Computed values

r²SCAN+rVV10 predicts that the etch step (*O)2SiF2 + CH2F2(g) → (*O)SiF3 + *OCH2F (CH2F2 breaking the Si-O back bond; once the site has reacted with 1 HF) on (101)-oriented α-cristobalite SiO2 with 4.9 single surface silanol groups per square nanometer (cell area 1.63 nm²) has a Si-F distance at the transition state (a bond that the reaction forms) of 1.66 Å, a O-C distance at the transition state (a bond that the reaction forms) of 2.45 Å, a fluorine–carbon separation in the transition state for the bond that breaks of 2.22 Å, a silicon–oxygen separation in the transition state for the bond that breaks of 1.76 Å and a lower bound for the imaginary wavenumber at the transition state of 318 cm^-1.